Computed values

Within PBEsol ΔSCF on r2SCAN+rVV10 geometries, a surface In atom (bonded to 4 O; 4.3 Å below the adsorbate-free surface's top heavy atom) beside the adsorbed product of the step O-H* + O-GaMe2* → (O)2GaMe* + CH4 (earlier: GaMe3 binds at O-H and loses Me as CH4) on InGaZnO₄ (amorphous, 6.9 surface OH per nm²) (areal coverage of 0.86 per square nanometer) (remark: its lab check passed, but had no case like this; one small patch, and a learned potential made the glass; the surface is metastable, as it has a lower form; the product may have lower forms) is found to have an In 3d5/2 BE shift from the substrate signal of 0.30 eV.